Relaxed structures from a DFT study of interstitial H near the interface of pseudomorphic In0.5Ga0.5P on GaAs(001)

They can include metastable forms and reference structures, such as a clean host or a free molecule. Learned potentials proposed many of the starting structures, and made any amorphous part.

A periodic cell (As48Ga76HIn20P48, net moment 1 μB), relaxed in r2SCAN:
193
Lattice="11.3359 0 0 0 11.3359 0 0 0 33.8213" pbc="T T T"
Ga 2.829 2.835 0.626
Ga 8.497 2.835 0.626
Ga 2.829 8.503 0.626
Ga 8.498 8.503 0.626
Ga 5.664 0.001 0.66
Ga 11.332 0.001 0.659
Ga 5.664 5.669 0.659
Ga 11.331 5.669 0.66
As 1.401 1.44 2.058
As 7.069 1.44 2.059
As 4.258 4.231 2.058
As 9.925 4.231 2.059
As 1.401 7.109 2.058
As 7.069 7.108 2.058
As 4.257 9.899 2.059
As 9.925 9.899 2.058
Ga 2.83 5.67 3.45
Ga 2.828 0.002 3.451
Ga 8.497 0.002 3.45
Ga 5.663 2.836 3.493
Ga 11.33 2.835 3.492
Ga 8.496 5.67 3.451
Ga 5.663 8.503 3.492
Ga 11.331 8.504 3.493
As 4.24 1.413 4.887
As 9.908 1.411 4.888
As 1.417 4.26 4.883
As 7.084 4.262 4.888
As 4.241 7.08 4.888
As 9.909 7.08 4.887
As 1.416 9.93 4.888
As 7.084 9.929 4.886
Ga 5.662 0.003 6.302
Ga 11.33 0.003 6.307
Ga 2.827 2.838 6.301
Ga 8.496 2.836 6.302
Ga 5.662 5.671 6.307
Ga 11.333 5.669 6.3
Ga 2.829 8.505 6.302
Ga 8.496 8.505 6.301
As 1.409 1.424 7.72
As 7.076 1.421 7.718
As 4.243 4.254 7.72
As 9.918 4.253 7.715
As 1.411 7.086 7.715
As 7.079 7.091 7.719
As 4.247 9.923 7.718
As 9.912 9.92 7.719
Ga 2.83 0.008 9.134
Ga 8.492 0.004 9.135
Ga 5.658 2.836 9.133
Ga 11.328 2.838 9.138
Ga 2.827 5.674 9.138
Ga 8.503 5.673 9.129
Ga 5.662 8.509 9.135
Ga 11.329 8.499 9.129
As 7.085 4.252 10.535
As 1.411 9.915 10.535
As 4.243 1.426 10.557
As 9.91 1.42 10.551
As 1.409 4.253 10.554
As 4.248 7.094 10.55
As 9.914 7.091 10.553
As 7.077 9.922 10.555
Ga 5.677 5.671 11.948
Ga 11.331 11.325 11.949
Ga 5.66 0.006 11.97
Ga 2.823 2.842 11.981
Ga 8.485 2.835 11.965
Ga 11.331 5.672 11.968
Ga 2.831 8.518 11.964
Ga 8.495 8.507 11.973
As 1.397 1.396 13.369
As 7.076 1.417 13.392
As 4.258 4.282 13.367
As 9.882 4.276 13.378
As 1.404 7.108 13.377
As 7.079 7.085 13.384
As 4.236 9.939 13.392
As 9.903 9.936 13.385
Ga 11.258 2.799 14.741
Ga 2.821 0.015 14.834
Ga 8.488 0.002 14.827
Ga 5.65 2.844 14.79
Ga 2.873 5.747 14.782
Ga 8.482 5.681 14.832
Ga 5.667 8.516 14.782
Ga 11.32 8.518 14.788
H 2.537 3.128 15.172
As 1.567 4.076 16.063
As 4.273 1.426 16.24
As 9.908 1.433 16.236
As 7.066 4.229 16.225
As 4.272 7.132 16.235
As 9.927 7.106 16.219
As 1.401 9.899 16.226
As 7.078 9.891 16.225
Ga 5.666 5.667 17.627
Ga 11.332 5.659 17.614
Ga 5.678 11.322 17.625
Ga 11.333 11.334 17.627
Ga 2.875 2.791 17.74
Ga 8.488 2.836 17.671
Ga 2.829 8.511 17.671
Ga 8.503 8.497 17.66
P 1.477 6.992 18.949
P 1.46 1.318 18.982
P 7.138 1.325 18.961
P 4.206 4.343 18.981
P 9.856 4.333 18.956
P 7.14 6.997 18.955
P 4.196 10.003 18.961
P 9.863 10 18.955
In 5.675 2.827 20.388
In 11.324 2.838 20.382
Ga 2.831 5.673 20.404
Ga 8.496 5.663 20.396
In 0 8.493 20.367
In 5.666 8.498 20.374
Ga 2.833 11.323 20.408
Ga 8.502 11.333 20.395
P 4.117 1.427 21.804
P 9.784 1.427 21.805
P 1.544 4.236 21.802
P 7.215 4.234 21.811
P 4.12 7.099 21.805
P 9.786 7.095 21.796
P 1.543 9.894 21.805
P 7.214 9.902 21.799
Ga 2.83 2.832 23.233
Ga 8.5 2.83 23.238
In 5.664 5.665 23.213
In 11.332 5.667 23.209
Ga 2.832 8.498 23.237
Ga 8.5 8.499 23.229
In 5.667 11.332 23.21
In 11.334 11.332 23.209
P 1.531 1.415 24.639
P 7.198 1.414 24.641
P 4.129 4.248 24.641
P 9.8 4.249 24.641
P 1.53 7.082 24.641
P 7.201 7.084 24.638
P 4.132 9.916 24.64
P 9.799 9.915 24.638
In 5.664 2.832 26.068
In 11.334 2.832 26.068
Ga 2.83 5.665 26.055
Ga 8.499 5.667 26.053
In 5.666 8.5 26.067
In 11.333 8.5 26.067
Ga 2.832 11.335 26.053
Ga 8.499 11.333 26.053
P 4.13 1.403 27.478
P 9.798 1.403 27.477
P 1.53 4.261 27.479
P 7.199 4.262 27.476
P 4.131 7.071 27.477
P 9.798 7.072 27.477
P 1.531 9.93 27.477
P 7.199 9.929 27.478
In 11.333 -0.001 28.924
Ga 2.831 2.833 28.874
Ga 8.499 2.833 28.872
In 5.665 5.667 28.924
In 11.332 5.667 28.925
Ga 2.831 8.501 28.872
Ga 8.499 8.501 28.873
In 5.665 11.335 28.924
P 1.544 1.443 30.314
P 7.213 1.443 30.314
P 4.116 4.224 30.314
P 9.784 4.224 30.314
P 1.545 7.111 30.313
P 7.213 7.111 30.314
P 4.116 9.892 30.314
P 9.784 9.892 30.314
Ga 2.83 0 31.708
Ga 8.498 0 31.708
Ga 2.83 5.668 31.708
Ga 8.498 5.668 31.708
In 5.664 2.834 31.755
In 11.332 2.834 31.755
In 5.664 8.502 31.755
In 11.332 8.502 31.754
P 4.185 1.327 33.154
P 9.853 1.327 33.154
P 1.474 4.342 33.154
P 7.142 4.342 33.154
P 4.185 6.995 33.154
P 9.853 6.995 33.154
P 1.474 10.01 33.154
P 7.142 10.01 33.154

A periodic cell (As48Ga76HIn20P48, net moment 1 μB), relaxed in r2SCAN:
193
Lattice="11.3359 0 0 0 11.3359 0 0 0 33.8213" pbc="T T T"
Ga 2.842 2.841 0.623
Ga 8.51 2.841 0.623
Ga 2.842 8.51 0.622
Ga 8.51 8.508 0.623
Ga 0.008 0.007 0.656
Ga 5.675 0.007 0.657
Ga 0.007 5.675 0.657
Ga 5.676 5.676 0.656
As 1.414 1.447 2.055
As 7.082 1.447 2.054
As 4.272 4.237 2.053
As 9.938 4.237 2.055
As 1.414 7.117 2.053
As 7.082 7.114 2.055
As 4.27 9.906 2.055
As 9.939 9.905 2.054
Ga 2.845 0.011 3.447
Ga 8.513 0.011 3.444
Ga 2.848 5.682 3.441
Ga 8.513 5.679 3.447
Ga 0.011 2.845 3.488
Ga 5.68 2.845 3.488
Ga 0.012 8.514 3.488
Ga 5.679 8.513 3.488
As 4.258 1.422 4.882
As 9.925 1.42 4.881
As 1.438 4.275 4.874
As 7.102 4.27 4.883
As 4.258 7.089 4.882
As 9.927 7.089 4.882
As 1.433 9.939 4.883
As 7.103 9.939 4.879
Ga 0.012 0.015 6.299
Ga 5.684 0.015 6.296
Ga 8.517 2.846 6.296
Ga 2.849 2.856 6.29
Ga 0.022 5.683 6.293
Ga 5.683 5.683 6.299
Ga 2.849 8.517 6.296
Ga 8.517 8.518 6.292
As 1.429 1.445 7.702
As 7.1 1.431 7.714
As 4.268 4.265 7.713
As 9.946 4.262 7.702
As 1.432 7.103 7.713
As 7.103 7.103 7.709
As 4.268 9.936 7.709
As 9.932 9.933 7.714
Ga 2.851 0.035 9.109
Ga 8.517 0.015 9.134
Ga 0.015 2.849 9.13
Ga 5.687 2.851 9.127
Ga 2.854 5.688 9.128
Ga 8.537 5.685 9.109
Ga 0.017 8.52 9.127
Ga 5.688 8.522 9.123
As 4.265 1.438 10.543
As 1.434 4.267 10.543
As 7.132 4.262 10.518
As 4.275 7.11 10.538
As 9.939 7.1 10.543
As 1.429 9.964 10.518
As 9.935 1.434 10.552
As 7.099 9.932 10.55
Ga 5.729 5.689 11.916
Ga 2.855 8.563 11.92
Ga 0.018 0.018 11.966
Ga 5.68 0.021 11.96
Ga 2.851 2.859 11.962
Ga 8.52 2.851 11.97
Ga 0.024 5.684 11.958
Ga 8.523 8.514 11.964
As 4.326 4.277 13.319
As 1.439 7.157 13.318
As 1.44 1.429 13.389
As 7.098 1.422 13.384
As 9.935 4.276 13.39
As 7.111 7.092 13.379
As 4.261 9.948 13.38
As 9.927 9.937 13.384
Ga 3.011 5.848 14.627
Ga 2.843 0.01 14.828
Ga 11.258 2.755 14.778
Ga 5.681 2.853 14.782
Ga 8.512 5.676 14.827
Ga 0.018 8.516 14.781
Ga 5.695 8.528 14.775
Ga 8.478 11.312 14.821
H 2.058 4.872 15.562
As 9.875 1.385 16.232
As 4.266 1.453 16.221
As 7.084 4.235 16.223
As 9.943 7.111 16.219
As 4.308 7.153 16.221
As 1.41 9.908 16.222
As 7.073 9.896 16.234
As 1.058 3.879 16.592
Ga 5.667 5.664 17.619
Ga 5.66 11.334 17.628
Ga 11.326 11.321 17.638
Ga 8.487 2.826 17.672
Ga 11.251 5.681 17.718
Ga 2.831 8.503 17.651
Ga 8.499 8.493 17.663
Ga 2.846 2.745 17.758
P 1.463 1.266 19.019
P 7.126 1.326 18.965
P 4.191 4.332 18.956
P 9.798 4.33 19.017
P 1.472 6.997 18.955
P 7.129 6.992 18.96
P 4.188 9.994 18.959
P 9.856 9.988 18.965
In 5.654 2.826 20.385
In 11.324 2.824 20.376
Ga 2.828 5.661 20.398
Ga 8.448 5.657 20.436
In 5.661 8.495 20.373
In 11.328 8.487 20.384
Ga 2.822 11.281 20.436
Ga 8.493 11.327 20.4
P 4.108 1.414 21.806
P 9.777 1.422 21.807
P 1.54 4.228 21.798
P 7.18 4.223 21.835
P 4.113 7.092 21.803
P 9.771 7.088 21.808
P 1.533 9.869 21.834
P 7.207 9.896 21.802
Ga 2.824 2.824 23.233
Ga 8.492 2.823 23.243
In 5.644 5.664 23.231
In 11.326 5.658 23.209
Ga 8.495 8.497 23.237
In 5.662 11.328 23.214
In 11.325 11.329 23.217
Ga 2.827 8.478 23.252
P 1.526 1.41 24.642
P 7.195 1.406 24.648
P 4.116 4.239 24.65
P 9.795 4.242 24.642
P 7.194 7.081 24.644
P 4.128 9.909 24.644
P 9.793 9.912 24.646
P 1.524 7.066 24.651
In 5.662 2.829 26.07
In 11.332 2.829 26.07
Ga 2.823 5.656 26.066
Ga 8.497 5.664 26.054
In 5.665 8.499 26.073
In 11.331 8.497 26.07
Ga 2.83 11.33 26.054
Ga 8.497 11.33 26.06
P 4.13 1.4 27.48
P 9.798 1.401 27.48
P 1.526 4.255 27.487
P 7.198 4.26 27.478
P 4.129 7.067 27.479
P 9.798 7.069 27.479
P 1.531 9.927 27.478
P 7.199 9.927 27.484
In 0 -0.001 28.925
In 5.667 0 28.927
Ga 2.833 2.83 28.877
Ga 8.501 2.833 28.873
In 5.668 5.667 28.925
In 11.333 5.668 28.928
Ga 2.833 8.501 28.873
Ga 8.502 8.5 28.875
P 1.549 1.442 30.316
P 7.217 1.444 30.315
P 4.12 4.224 30.315
P 9.787 4.224 30.315
P 1.549 7.112 30.315
P 7.217 7.111 30.315
P 4.12 9.892 30.314
P 9.789 9.893 30.315
Ga 2.838 0.003 31.708
Ga 8.506 0.003 31.708
Ga 2.838 5.671 31.708
Ga 8.505 5.671 31.708
In 0.004 2.838 31.754
In 5.672 2.838 31.755
In 0.004 8.506 31.755
In 5.672 8.506 31.754
P 4.194 1.331 33.153
P 9.862 1.331 33.153
P 1.483 4.346 33.153
P 7.152 4.346 33.153
P 4.195 6.999 33.152
P 9.862 6.999 33.153
P 1.483 10.014 33.153
P 7.151 10.014 33.153

A periodic cell (As48Ga76HIn20P48, charge +1), relaxed in r2SCAN:
193
Lattice="11.3359 0 0 0 11.3359 0 0 0 33.8213" pbc="T T T"
Ga 2.832 2.834 0.62
Ga 8.5 2.833 0.62
Ga 2.833 8.502 0.62
Ga 8.501 8.501 0.62
Ga 5.667 -0.001 0.654
Ga 11.334 -0.001 0.653
Ga -0.001 5.667 0.654
Ga 5.667 5.667 0.654
As 1.404 1.437 2.053
As 7.072 1.438 2.054
As 4.26 4.229 2.054
As 9.928 4.228 2.053
As 1.404 7.106 2.054
As 7.072 7.106 2.054
As 4.26 9.896 2.054
As 9.928 9.896 2.054
Ga 2.832 5.667 3.441
Ga 8.499 5.665 3.44
Ga 2.83 11.334 3.44
Ga 8.498 11.333 3.441
Ga 5.664 2.832 3.483
Ga 11.331 2.83 3.482
Ga 5.665 8.499 3.482
Ga 11.333 8.499 3.483
As 4.241 1.406 4.88
As 9.909 1.406 4.881
As 1.417 4.255 4.876
As 7.086 4.257 4.88
As 4.243 7.075 4.881
As 9.91 7.074 4.88
As 1.418 9.925 4.88
As 7.086 9.924 4.879
Ga 2.826 2.831 6.284
Ga 8.495 2.829 6.288
Ga 5.665 5.666 6.291
Ga 11.331 5.661 6.287
Ga 2.83 8.501 6.288
Ga 8.496 8.497 6.286
Ga 5.662 11.331 6.289
Ga 11.33 11.33 6.291
As 1.411 1.413 7.708
As 7.075 1.413 7.709
As 4.242 4.247 7.703
As 9.913 4.245 7.708
As 1.412 7.079 7.703
As 7.08 7.084 7.712
As 4.248 9.914 7.712
As 9.912 9.911 7.709
Ga 5.649 2.826 9.109
Ga 11.325 2.825 9.112
Ga 2.835 5.671 9.115
Ga 8.499 5.664 9.117
Ga 5.663 8.499 9.122
Ga 11.326 8.485 9.108
Ga 2.829 11.334 9.117
Ga 8.489 11.325 9.116
As 4.243 1.416 10.547
As 9.908 1.409 10.534
As 1.411 4.245 10.526
As 7.059 4.25 10.522
As 4.248 7.085 10.546
As 9.915 7.08 10.546
As 1.415 9.894 10.522
As 7.077 9.912 10.548
Ga 8.453 2.817 11.917
Ga 2.828 2.852 11.942
Ga 0.018 5.666 11.937
Ga 11.316 11.288 11.912
Ga 5.665 5.668 11.953
Ga 2.833 8.502 11.958
Ga 8.494 8.493 11.959
Ga 5.658 11.331 11.955
As 1.437 1.353 13.327
As 9.855 4.283 13.327
As 7.077 1.403 13.381
As 4.247 4.254 13.38
As 1.417 7.079 13.38
As 7.085 7.074 13.383
As 4.24 9.928 13.385
As 9.906 9.916 13.38
Ga 11.023 2.532 14.479
Ga 5.665 2.831 14.781
Ga 8.477 5.669 14.843
Ga 2.921 5.754 14.785
Ga 5.68 8.517 14.776
Ga 11.333 8.502 14.78
Ga 2.831 11.318 14.844
Ga 8.469 11.304 14.815
H 0.833 3.546 15.479
As 4.264 1.437 16.22
As 7.059 4.229 16.225
As 4.299 7.144 16.242
As 9.922 7.112 16.216
As 1.404 9.884 16.225
As 7.067 9.893 16.233
As 9.885 1.395 16.254
As 1.629 4.448 16.436
Ga 5.67 0.004 17.636
Ga 5.683 5.679 17.645
Ga 0.025 11.321 17.637
Ga 2.919 2.8 17.749
Ga 8.482 2.856 17.671
Ga 11.29 5.742 17.701
Ga 2.843 8.516 17.678
Ga 8.506 8.509 17.67
P 1.476 1.337 18.967
P 7.146 1.338 18.958
P 9.862 4.334 18.967
P 4.235 4.351 18.999
P 1.485 7.029 18.988
P 7.152 7.01 18.965
P 4.202 10.013 18.964
P 9.871 10.011 18.958
Ga 2.843 0.003 20.412
Ga 8.509 0.007 20.403
In 0.007 2.84 20.395
In 5.699 2.835 20.413
Ga 2.843 5.677 20.424
Ga 8.505 5.678 20.412
In 0.004 8.528 20.407
In 5.675 8.51 20.388
P 4.128 1.437 21.806
P 9.793 1.436 21.804
P 1.553 4.244 21.808
P 7.234 4.249 21.82
P 4.13 7.11 21.81
P 9.795 7.106 21.806
P 1.558 9.921 21.816
P 7.224 9.914 21.802
In 0.004 0.011 23.228
In 5.675 0.004 23.222
Ga 2.841 2.839 23.244
Ga 8.515 2.84 23.249
In 0.005 5.675 23.224
In 5.674 5.676 23.226
Ga 2.841 8.51 23.247
Ga 8.506 8.509 23.241
P 1.541 1.427 24.645
P 7.209 1.424 24.642
P 4.139 4.255 24.643
P 9.811 4.256 24.647
P 1.54 7.093 24.643
P 7.209 7.094 24.644
P 4.141 9.924 24.645
P 9.806 9.923 24.642
Ga 2.839 0.005 26.061
Ga 8.506 0.004 26.06
In 0.007 2.84 26.08
In 5.673 2.838 26.075
Ga 2.838 5.673 26.06
Ga 8.507 5.673 26.061
In 0.004 8.507 26.075
In 5.673 8.507 26.078
P 4.138 1.409 27.479
P 9.806 1.408 27.479
P 1.54 4.27 27.481
P 7.206 4.268 27.478
P 4.138 7.076 27.479
P 9.806 7.077 27.479
P 1.538 9.936 27.478
P 7.207 9.937 27.48
In 0.002 0.002 28.928
In 5.67 0.003 28.929
Ga 2.838 2.837 28.877
Ga 8.504 2.837 28.875
In 0.002 5.671 28.929
In 5.67 5.67 28.928
Ga 2.836 8.505 28.875
Ga 8.505 8.505 28.876
P 1.551 1.446 30.314
P 7.219 1.447 30.314
P 4.122 4.227 30.315
P 9.789 4.227 30.314
P 1.551 7.115 30.314
P 7.218 7.114 30.314
P 4.121 9.895 30.314
P 9.79 9.895 30.314
Ga 2.834 0.001 31.707
Ga 8.502 0.001 31.707
Ga 2.835 5.669 31.707
Ga 8.502 5.669 31.707
In 0 2.835 31.754
In 5.669 2.835 31.754
In 0 8.502 31.754
In 5.668 8.503 31.754
P 4.189 1.327 33.152
P 9.857 1.327 33.152
P 1.478 4.342 33.152
P 7.146 4.342 33.152
P 4.189 6.995 33.152
P 9.857 6.995 33.152
P 1.478 10.01 33.152
P 7.146 10.01 33.152

A periodic cell (As48Ga76HIn20P48, charge +1), relaxed in r2SCAN:
193
Lattice="11.3359 0 0 0 11.3359 0 0 0 33.8213" pbc="T T T"
Ga 2.832 2.833 0.616
Ga 8.5 2.833 0.616
Ga 5.666 5.667 0.65
Ga 11.334 5.667 0.65
Ga 2.832 8.501 0.616
Ga 8.5 8.501 0.616
Ga 11.334 11.335 0.65
Ga 5.666 -0.001 0.65
As 1.402 1.439 2.048
As 7.07 1.44 2.048
As 4.259 4.23 2.048
As 9.926 4.23 2.048
As 1.402 7.108 2.048
As 7.07 7.107 2.048
As 4.258 9.898 2.048
As 9.927 9.898 2.048
Ga 2.83 0.001 3.437
Ga 8.498 0.001 3.436
Ga 2.83 5.67 3.435
Ga 8.498 5.669 3.437
Ga 5.664 2.835 3.479
Ga 11.331 2.835 3.478
Ga 5.664 8.503 3.478
Ga 11.332 8.503 3.479
As 4.24 1.412 4.875
As 9.908 1.412 4.875
As 1.414 4.263 4.871
As 7.084 4.261 4.875
As 4.24 7.08 4.875
As 9.908 7.079 4.874
As 1.417 9.929 4.875
As 7.084 9.93 4.873
Ga 5.662 0.002 6.285
Ga 11.329 0.003 6.286
Ga 2.825 2.839 6.278
Ga 8.495 2.836 6.284
Ga 5.662 5.672 6.286
Ga 11.33 5.671 6.286
Ga 2.829 8.505 6.284
Ga 8.495 8.506 6.281
As 1.408 1.426 7.7
As 7.076 1.421 7.704
As 4.239 4.255 7.699
As 9.913 4.254 7.703
As 1.409 7.091 7.703
As 7.077 7.093 7.702
As 4.246 9.922 7.704
As 9.91 9.922 7.702
Ga 2.828 0.011 9.107
Ga 8.493 0.003 9.114
Ga 5.651 2.837 9.104
Ga 11.326 2.837 9.112
Ga 2.827 5.675 9.113
Ga 8.495 5.674 9.109
Ga 5.662 8.508 9.114
Ga 11.327 8.507 9.109
As 4.245 1.423 10.537
As 9.909 1.424 10.534
As 1.409 4.253 10.532
As 7.064 4.257 10.517
As 4.243 7.095 10.535
As 9.909 7.096 10.531
As 1.406 9.932 10.521
As 7.075 9.923 10.539
Ga 5.659 0.005 11.949
Ga 11.325 0.001 11.938
Ga 2.825 2.839 11.942
Ga 8.465 2.834 11.922
Ga 5.665 5.677 11.937
Ga 11.327 5.674 11.928
Ga 2.829 8.531 11.928
Ga 8.494 8.508 11.949
As 9.865 4.275 13.327
As 1.407 7.112 13.337
As 1.419 1.407 13.364
As 7.081 1.413 13.374
As 4.249 4.256 13.362
As 7.078 7.085 13.368
As 4.237 9.935 13.375
As 9.906 9.935 13.369
Ga 11.239 2.792 14.675
Ga 2.886 5.752 14.729
Ga 8.497 0.002 14.809
Ga 5.682 2.856 14.769
Ga 8.487 5.679 14.802
Ga 5.664 8.508 14.765
Ga 11.326 8.514 14.76
Ga 2.808 11.321 14.814
As 1.182 4.452 15.963
As 4.302 1.398 16.194
As 9.93 1.434 16.218
As 7.088 4.226 16.211
As 4.272 7.11 16.221
As 9.899 7.138 16.2
As 1.406 9.879 16.214
As 7.077 9.892 16.205
H 2.007 3.505 16.84
Ga 5.694 5.663 17.604
Ga 0.004 11.313 17.604
Ga 5.697 11.3 17.632
Ga 8.504 2.827 17.654
Ga 11.264 5.738 17.653
Ga 2.838 8.495 17.659
Ga 8.491 8.513 17.656
Ga 3.134 2.553 17.958
P 7.151 1.323 18.95
P 7.146 6.994 18.949
P 9.871 9.999 18.949
P 1.463 1.279 19.007
P 4.237 4.343 18.991
P 9.865 4.324 18.951
P 1.48 6.988 18.95
P 4.202 9.988 18.955
In 0.003 2.843 20.394
In 5.717 2.812 20.421
Ga 2.82 5.659 20.419
Ga 8.509 5.665 20.395
In 0.004 8.493 20.375
In 5.677 8.488 20.38
Ga 2.854 11.283 20.441
Ga 8.512 11.327 20.395
P 4.131 1.416 21.805
P 9.795 1.422 21.796
P 1.552 4.228 21.812
P 7.238 4.242 21.814
P 4.124 7.088 21.797
P 9.794 7.091 21.795
P 1.546 9.877 21.817
P 7.223 9.898 21.792
Ga 2.844 2.821 23.245
Ga 8.516 2.824 23.244
In 0 5.665 23.221
In 5.67 5.662 23.221
Ga 2.841 8.482 23.248
Ga 8.507 8.496 23.232
In 0.003 11.329 23.219
In 5.681 11.32 23.221
P 1.539 1.409 24.638
P 7.21 1.411 24.637
P 4.14 4.24 24.639
P 9.809 4.243 24.641
P 1.538 7.074 24.643
P 7.208 7.082 24.635
P 4.14 9.906 24.638
P 9.805 9.909 24.635
In 0.007 2.826 26.074
In 5.675 2.825 26.072
Ga 2.838 5.657 26.06
Ga 8.505 5.662 26.056
In 0.003 8.496 26.072
In 5.674 8.494 26.073
Ga 2.839 11.326 26.056
Ga 8.507 11.328 26.056
P 4.137 1.397 27.473
P 9.805 1.398 27.474
P 1.538 4.257 27.477
P 7.205 4.259 27.473
P 4.137 7.065 27.474
P 9.804 7.066 27.473
P 1.537 9.926 27.473
P 7.206 9.927 27.474
Ga 2.838 2.827 28.873
Ga 8.505 2.829 28.871
In 0.002 5.663 28.925
In 5.67 5.662 28.925
Ga 2.836 8.496 28.871
Ga 8.504 8.497 28.872
In 0.003 11.33 28.925
In 5.67 11.33 28.925
P 1.549 1.44 30.309
P 7.217 1.441 30.308
P 4.12 4.22 30.309
P 9.788 4.22 30.308
P 1.549 7.108 30.308
P 7.217 7.108 30.308
P 4.12 9.888 30.308
P 9.788 9.888 30.309
Ga 2.834 5.665 31.703
Ga 8.502 5.665 31.703
Ga 2.834 11.332 31.703
Ga 8.502 11.333 31.703
In 0 2.831 31.75
In 5.669 2.83 31.751
In 0 8.498 31.75
In 5.668 8.499 31.75
P 4.188 1.325 33.147
P 9.856 1.325 33.147
P 1.477 4.34 33.147
P 7.145 4.34 33.146
P 4.188 6.993 33.147
P 9.856 6.993 33.147
P 1.477 10.008 33.146
P 7.145 10.008 33.147

A periodic cell (As48Ga76HIn20P48, charge +1), relaxed in r2SCAN:
193
Lattice="11.3359 0 0 0 11.3359 0 0 0 33.8213" pbc="T T T"
Ga 2.837 2.832 0.619
Ga 8.504 2.832 0.618
Ga 2.837 8.5 0.618
Ga 8.505 8.5 0.619
Ga 0.003 5.666 0.653
Ga 5.671 5.666 0.652
Ga 0.003 11.333 0.652
Ga 5.67 11.334 0.653
As 1.407 1.437 2.05
As 7.075 1.438 2.051
As 4.264 4.229 2.051
As 9.931 4.228 2.051
As 1.408 7.106 2.051
As 7.075 7.105 2.051
As 4.263 9.896 2.051
As 9.932 9.896 2.051
Ga 2.835 0 3.44
Ga 8.504 -0.001 3.439
Ga 2.837 5.668 3.439
Ga 8.503 5.667 3.44
Ga 0 2.832 3.481
Ga 5.669 2.834 3.482
Ga 0.002 8.502 3.482
Ga 5.669 8.501 3.482
As 4.246 1.41 4.878
As 9.914 1.409 4.879
As 1.424 4.258 4.873
As 7.09 4.26 4.879
As 4.247 7.078 4.879
As 9.915 7.077 4.877
As 1.422 9.928 4.879
As 7.091 9.927 4.876
Ga 0 0.001 6.291
Ga 5.669 0 6.288
Ga 2.833 2.836 6.285
Ga 8.5 2.834 6.288
Ga 0.003 5.666 6.285
Ga 5.668 5.669 6.291
Ga 2.835 8.505 6.288
Ga 8.502 8.503 6.284
As 1.415 1.423 7.707
As 7.08 1.419 7.708
As 4.248 4.253 7.707
As 9.922 4.25 7.703
As 1.417 7.085 7.703
As 7.085 7.09 7.707
As 4.253 9.923 7.708
As 9.917 9.919 7.706
Ga 2.836 0.01 9.116
Ga 8.498 0 9.117
Ga 5.66 2.834 9.115
Ga 11.332 2.835 9.118
Ga 2.834 5.674 9.118
Ga 8.508 5.671 9.109
Ga -0.001 8.499 9.109
Ga 5.67 8.507 9.116
As 4.245 1.427 10.549
As 9.916 1.416 10.537
As 7.089 4.249 10.521
As 1.414 4.253 10.537
As 4.256 7.092 10.538
As 9.918 7.091 10.536
As 1.419 9.915 10.521
As 7.082 9.921 10.543
Ga 8.484 2.826 11.94
Ga 0 5.673 11.938
Ga 5.686 5.67 11.927
Ga 2.844 8.523 11.94
Ga -0.001 11.319 11.928
Ga 5.665 0.006 11.95
Ga 2.823 2.846 11.961
Ga 8.501 8.504 11.951
As 9.884 4.275 13.35
As 1.393 1.399 13.359
As 7.077 1.416 13.381
As 4.262 4.285 13.357
As 1.415 7.106 13.351
As 7.084 7.085 13.37
As 4.24 9.944 13.38
As 9.909 9.932 13.371
Ga 11.232 2.791 14.716
Ga 2.829 0.019 14.819
Ga 8.493 -0.001 14.806
Ga 5.652 2.839 14.776
Ga 8.469 5.652 14.801
Ga 2.891 5.77 14.758
Ga 0.019 8.532 14.758
Ga 5.671 8.517 14.761
H 2.388 3.219 15.22
As 1.535 4.123 16.086
As 4.287 1.419 16.244
As 9.913 1.423 16.228
As 7.061 4.227 16.217
As 4.286 7.131 16.228
As 9.92 7.116 16.171
As 1.408 9.909 16.215
As 7.087 9.886 16.209
Ga 8.476 2.82 17.639
Ga 5.674 5.668 17.626
Ga 2.847 8.529 17.638
Ga 0.003 11.331 17.623
Ga 5.691 11.312 17.627
Ga 2.894 2.784 17.747
Ga 8.497 8.504 17.664
Ga 11.128 5.884 17.841
P 9.871 9.996 18.948
P 1.47 1.314 18.971
P 7.147 1.322 18.957
P 4.216 4.34 18.976
P 9.85 4.298 18.974
P 1.509 6.995 18.954
P 7.148 6.995 18.953
P 4.205 9.997 18.957
In 0.02 2.818 20.403
In 5.682 2.818 20.39
Ga 2.849 5.643 20.426
Ga 8.486 5.672 20.42
In -0.001 8.511 20.391
In 5.675 8.496 20.38
Ga 2.848 11.323 20.406
Ga 8.509 11.328 20.397
P 4.126 1.421 21.803
P 9.792 1.42 21.8
P 1.552 4.23 21.814
P 7.221 4.226 21.808
P 4.128 7.093 21.8
P 9.796 7.09 21.799
P 1.562 9.894 21.802
P 7.223 9.899 21.796
Ga 2.844 2.822 23.245
Ga 8.512 2.824 23.244
In 0.004 5.664 23.227
In 5.672 5.661 23.221
Ga 2.843 8.49 23.244
Ga 8.506 8.499 23.237
In 0.006 11.326 23.217
In 5.676 11.327 23.217
P 1.54 1.408 24.637
P 7.208 1.411 24.638
P 4.14 4.241 24.64
P 9.807 4.242 24.641
P 1.54 7.08 24.642
P 7.209 7.08 24.635
P 4.141 9.91 24.638
P 9.807 9.91 24.637
In 0.007 2.825 26.073
In 5.675 2.826 26.074
Ga 2.84 5.66 26.059
Ga 8.507 5.662 26.057
In 0.005 8.497 26.074
In 5.675 8.495 26.072
Ga 2.84 11.328 26.058
Ga 8.508 11.329 26.057
P 4.138 1.398 27.474
P 9.807 1.398 27.474
P 1.539 4.257 27.475
P 7.207 4.259 27.475
P 4.139 7.066 27.474
P 9.806 7.066 27.474
P 1.539 9.927 27.475
P 7.207 9.926 27.474
Ga 2.839 2.828 28.873
Ga 8.507 2.829 28.873
In 0.005 5.662 28.926
In 5.673 5.663 28.927
Ga 2.839 8.497 28.873
Ga 8.507 8.497 28.873
In 0.005 11.331 28.927
In 5.673 11.33 28.926
P 1.552 1.44 30.31
P 7.22 1.44 30.309
P 4.123 4.22 30.31
P 9.791 4.22 30.31
P 1.552 7.108 30.309
P 7.22 7.108 30.31
P 4.123 9.888 30.31
P 9.791 9.888 30.31
Ga 2.838 5.664 31.705
Ga 8.506 5.665 31.705
Ga 2.838 11.332 31.705
Ga 8.506 11.332 31.705
In 0.004 2.83 31.753
In 5.672 2.83 31.752
In 0.004 8.498 31.752
In 5.672 8.498 31.753
P 4.192 1.324 33.149
P 9.86 1.324 33.149
P 1.481 4.339 33.149
P 7.149 4.339 33.148
P 4.192 6.992 33.148
P 9.86 6.992 33.149
P 1.481 10.007 33.148
P 7.149 10.007 33.149
